Computed values

zincblende CdTe in F-43m, chlorine-phosphorus pair (Cl_Te–P_Te), charge state 0 by DFT (r2SCAN) (remark: such values missed their lab check, which had only other elements) → initial-state contribution to the Te 3d XPS binding-energy shift from the pristine crystal, averaged over 2 atoms 6.0 Å from the defect centre 0.09 eV, average initial-state Te 3d core-level shift (CLS, binding-energy scale) from pristine bulk for 2 atoms in the shell 6.1 Å from the defect center, lower in value of the shell's 2 environments -0.11 eV, initial-state Te 3d core-level binding energy shift relative to the pristine crystal for an atom 6.1 Å from the defect center (higher value of 2 inequivalent site types at that distance) 0.11 eV, initial-state Te 3d core-level shift ΔE_B with respect to the perfect crystal for the atom at 6.9 Å from the defect centre 0.10 eV, initial-state Te 3d core-level shift ΔE_B with respect to the perfect crystal for the atom at 7.0 Å from the defect centre -0.12 eV